DFT results

crystal  system  method  remark  result
free-standing (001) slab of monoclinic (P21/c) HfO2 with 6 cation layers  bare 1×2 slab  one-shot HSE06 on r2SCAN+rVV10 orbitals and geometries  not checked against measurements  specific surface energy (mean of both faces) 1.51 J m-2; ΔE_tot w.r.t. the bulk P21/c phase 413.3 meV per cation
elementary step Mo(NH)F5* → Mo(HF)NF4* on β-Mo2N(001) with Mo/N termination  -  rev-vdW-DF2  this method missed its lab check; a lower path, on which other bonds change too, may exist  activation energy from the adsorbed reactant 1.26 eV
β-Si3N4(0001) surface with 6.0 NH2 and 6.0 NH groups per nm²  N atom (in C4H15HfN4; bonded to 2 C and Hf; one of 2 alike) of the adsorbed product of the step N-Hf(NMe2)3* + N2H4 → N-Hf(NMe2)2(NHNH2)* + HNMe2 (earlier: Hf(NMe2)4 binds at N-H and loses NMe2 as HNMe2), at a coverage of 0.67/nm²  r2SCAN ΔSCF on r2SCAN+rVV10 geometries  its lab check passed, but had no case like this; the product may have lower forms  N 1s XPS peak position on a binding-energy scale zeroed at the adsorbate-free surface's vacuum level and calibrated with one measured line 401.21 eV; N 1s BE shift from the substrate signal 0.79 eV; ΔBE_initial(N 1s) vs. substrate peak 0.40 eV; N 1s XPS shift due to final-state effects, measured from the substrate's own peak 0.39 eV
gaseous WCl5(NHMe)⁺  doublet, cation of: pentachloro(methylamido)tungsten  ωB97X-D3(BJ)  the ion is at best metastable  max. Hirshfeld spin on any one Cl atom 0.03; Hirshfeld spin population on the methylamido ligand 0.92
H interstitial in an amorphous Ga-Zn mixed oxide (Ga:Zn = 1:2 by moles of metal)  156-atom model no. 1  HSE06 + transition-state theory with r2SCAN prefactors  a learned potential made the glass; the activation energy is too high, to judge by measurements  base-10 logarithm of the defect diffusivity in cm²/s at 100 °C in the +1 charge state -18.0; base-10 logarithm of the defect diffusivity in cm²/s at 200 °C in the +1 charge state -14.6; base-10 logarithm of the defect diffusivity in cm²/s at 300 °C in the +1 charge state -12.4; base-10 logarithm of the defect diffusivity in cm²/s at 400 °C in the +1 charge state -10.9
F⁻-mediated hydrolysis of the Si–Ge linkage in the SiGe model compound SiH2(GeH3)-GeH3 under aqueous conditions  with 3 extra water molecules treated explicitly, 1 mol L⁻¹ etchant, direct pathway involving no adduct  r2SCAN-D4/SMD//B3LYP-D4  this method missed its lab check; the change with temperature is unreliable; ωB97M-V's barriers for Ge and SiGe are far above those from measured etch rates  log10 of the Eyring rate constant per bond (s⁻¹) at 80 °C and 1 M etchant -2.1
hydrogen interstitial defect in amorphous In-Ga-Zn oxide of metal composition In:Ga:Zn = 1:1:4  charge state +1, present as –OH, cation shell of O: Zn (1.99 Å), Ga (2.01 Å), Zn (2.25 Å), second O neighbor of H at 1.84 Å  r²SCAN  a learned potential made the glass; this method's wavenumbers just missed their lab check  O-H stretching vibration wavenumber without anharmonic correction 3231 1/cm; O–H distance 0.992 angstrom; net atomic charge of H from Bader analysis 0.61 e
clean Mo(110)  tricarbonyl(cycloheptatriene)molybdenum adsorbed on a full inhibitor layer of trimethoxy(propyl)silane (bound by Si(nPr)(OMe)3 → SiC5H13O2* + CH2O* + ½ H2; 2.0 per nm²), 1.54 nm² surface unit cell  r2SCAN+rVV10  not checked against measurements; it binds more strongly between the inhibitors  energy of molecular adsorption, with negative values meaning bound -0.78 eV
Si dangling bond (backed by three C) with N in place of the Si near the interface of Al2O3 on 4H-SiC(0001)  0.9 Å into the 4H-SiC from its (0001) silicon-face interface with Al2O3 (interface 1)  HSE  one site in one model; a metastable level; this method missed its lab check  (0/-1) charge transition level above the VBM of 4H-SiC 3.12 eV; (-1/-2) charge transition level above the VBM of 4H-SiC 3.04 eV
(O2)_i in a-InGaO (In:Ga = 2:1)  at a site beside a void where it rests at charge 0 as a triplet O2 molecule, with O bonded to Ga at 2.33 Å, and O bonded to In at 2.41 Å, Fermi level at the conduction band minimum, against O2 gas  DD-PBE0  a learned potential made the glass; not checked against measurements, and a related check on crystals missed; without dispersion; one site in one model  charged-state formation energy (q = 0) 2.03 eV; charged-state formation energy (q = -1) 0.43 eV
AlN(0001) with 3/4 ML NH2 and 1/4 ML NH3 on the top-layer Al atoms  reaction N-H* + SiMe2(NMe2)2 → N-SiMe2(NMe2)* + HNMe2 (SiMe2(NMe2)2 = bis(dimethylamino)dimethylsilane), 1.00 nm² surface unit cell  optB88-vdW//r2SCAN+rVV10  r2SCAN+rVV10 missed its lab check on barriers; the polar slab has an unscreened field  ΔE‡ (from the adsorbed state) 2.49 eV; ΔE‡ relative to the separated reactants 1.73 eV
(O2)_i in a-InGaO (In:Ga = 3:1)  at a site beside a void where it rests at charge 0 as a triplet O2 molecule, with O bonded to In at 2.57 Å, and O bonded to In at 2.47 Å, Fermi level at the conduction band minimum, against O2 gas  DD-PBE0  a learned potential made the glass; not checked against measurements, and a related check on crystals missed; without dispersion; one site in one model  charged-state formation energy (q = 0) 1.70 eV; charged-state formation energy (q = -1) 0.62 eV; charged-state formation energy (q = -2) -0.22 eV